According to DFT-LDA, MgCu2-type Al2La has an E_f of -0.51 eV/atom. When Al2La (Fd-3m) is measured, the formation enthalpy is -36 kcal/mol (298 K).
At the r2SCAN meta-GGA level, rhombohedral Pt2Cu3Al2 intermetallic [R3m, #160] shows an E_f of -0.25 eV/atom.
At the DFT (PBEsol) level, RbYBiH [R3m] shows an E_f of -0.39 eV/atom.
According to HSE06 hybrid DFT, triclinic AlGaBAs2P [P1, #1] (P1 order with 56% unlike pairs) has an E_f of -0.26 eV/atom.
At the r2SCAN meta-GGA level, tetragonal FrLiHgS2 (francium lithium mercury sulfide) [I-4m2, #119] shows an E_f of -1.03 eV/atom.
At the MACE-MPA-0 (machine-learned potential) level, orthorhombic Rh5Ni3 intermetallic [Cmmm, #65] shows an E_f of 0.05 eV/atom.
At the PET-OMAD-S (machine-learned potential) level, monoclinic BiBaBS4 [C2/m, #12] shows an E_f of -0.96 eV/atom.
According to DFT-LDA, monoclinic In3ScSe4Te2 [Cm, #8] (remark: doubtful: it includes the strain energy of another functional's geometry) has an E_f of -0.69 eV/atom.
According to MACE-MPA-0 (machine-learned potential), NbSn2S3Te2Se [Cm] (remark: doubtful: it includes the strain energy of another functional's geometry) has an E_f of -0.28 eV/atom.
At the DFT (PBEsol) level, monoclinic Au6In2Ge (gold indium germanide) [C2/m, #12] shows an E_f of -0.07 eV/atom.
At the r2SCAN meta-GGA level, Pt2AgCu2In [P3m1] (remark: doubtful: it includes the strain energy of another functional's geometry) shows an E_f of -0.14 eV/atom.
According to DFT (PBEsol), tetragonal TaRh2Al5 intermetallic [I4/mmm, #139] has an E_f of -0.66 eV/atom.
According to r2SCAN meta-GGA, tetragonal Mg4Bi2O (magnesium bismuth oxide) [I4/mmm, #139] has an E_f of -0.98 eV/atom.
According to rev-vdW-DF2, trigonal GaLiSTe [P3m1, #156] has an E_f of -0.44 eV/atom.
According to HSE06 hybrid DFT, monoclinic Hg4CdMgSe2Te4 [C2, #5] has an E_f of -0.40 eV/atom.
At the optPBE-vdW level, orthorhombic FeCoNi14 intermetallic [Amm2, #38] (remark: doubtful: it includes the strain energy of another functional's geometry) shows an E_f of 0.01 eV/atom.